{"formula": "rutile-type SiO₂", "case": "(1 0 0) facet, t_film = 10.6 Å", "measured": "SiO2 (amorphous): ionisation energy = 9.4 eV", "xc": "PBE", "ionisation energy [eV]": 8.58}
{"formula": "3R-MoTe₂", "case": "2D sheet, 1-layer", "measured": "MoTe2 (P63/mmc): ionisation energy = 4.9 eV ((0001) face, photoemission)", "xc": "rev-vdW-DF2", "ionisation energy [eV]": 5.10}
{"formula": "MgAl2H8", "sg": "P-3m1", "case": "sheet, 1 layer", "xc": "HSE06", "electron affinity (EA) [eV]": 2.69}
{"formula": "SnGeSiN₄", "sg": "#11", "case": "(0 1 0) facet, t_film = 6.2 Å", "xc": "HSE06@PBE", "electron affinity (EA) [eV]": 4.88}
{"formula": "GeSiO₄", "sg": "#20", "case": "(1 1 0) facet, t_film = 15.2 Å", "xc": "HSE06@PBE", "electron affinity (EA) [eV]": 3.64}
{"formula": "spinel CdIn₂O₄", "case": "neutral oxygen-site vacancy, vs. pure elements, 28 atoms/cell", "xc": "SevenNet-0 (machine-learned potential)", "defect formation energy [eV]": 3.73}
{"formula": "Ga₃AlAs₄", "sg": "#8", "case": "(0 1 0) facet, t_film = 10.2 Å", "xc": "PBE", "electron affinity (EA) [eV]": 3.91}
{"formula": "SnSSe", "case": "sheet", "xc": "LDA", "remark": "doubtful", "electron affinity (EA) [eV]": 5.60}
{"formula": "β-Ge3N4", "sg": "P63/m", "case": "In substituting for Ge, 1 in 12", "xc": "HSE06", "computed widest DOS gap near the Fermi level EF [eV]": 2.227, "computed E_gap (HOMO-LUMO) [eV]": 0.000, "total magnetic moment per cell [μ_B]": 1, "maximum site-projected spin moment [μ_B]": 0.239}
{"formula": "NiSi", "sg": "#59", "case": "(0 0 1) facet, t_film = 4.7 Å", "xc": "PBEsol", "mean nearest-neighbour distance [Å]": 2.310, "geometric slab thickness excluding atomic radii [Å]": 3.103, "minimum distance between any two atoms [Å]": 2.310}
{"formula": "zinc blende InP", "sg": "#216", "measured": "a = 5.87 Å (300 K), density = 4.79 g/cm³ (300 K)", "xc": "PBE", "a [Å]": 5.959, "ρ [g/cm³]": 4.577, "mean nearest-neighbour distance [Å]": 2.580, "average distance from P to its 4 nearest neighbors [Å]": 2.580}
{"formula": "InAlSb₂", "sg": "#160", "case": "(11-20) facet, t_film = 9.1 Å", "xc": "PBE+D3", "computed Eg^dir [eV]": 1.018}